| Formula | Symmetry | System | Method | Remark | EA [eV] |
|---|---|---|---|---|---|
| InS | P63/mmc | sheet, 3 layers | PBEsol | - | 4.84 |
| O₃SnZn | - | (001)-oriented film, ≈12-Å-thick layer | PBEsol | - | 6.13 |
| ordered Mg₂Si₀.₅Ge₀.₅ | R3̄m | (112̄0) facet, 11.2 Å thick | PBE | - | 3.79 |
| ordered W₀.₅Mo₀.₅O₃ | Pm | free-standing 2D crystal, 2-layer | LDA | doubtful | 8.46 |
| InN₄Sc₂Y | I4̄m2 | (100) facet, 9.3 Å thick | r2SCAN | - | 2.47 |
| ZnSb2O6 | P42/mnm | (001) surface, 9.3 Å film | PBEsol | - | 6.51 |
| YNbO4 | P2/c | (001) surface, 10.6 Å film | PBE | - | 3.74 |
| ordered GaAs₀.₅Sb₀.₅ | P3m1 | (112̄0) facet, 6.3 Å thick | r²SCAN+D3(BJ)-ATM | - | 4.53 |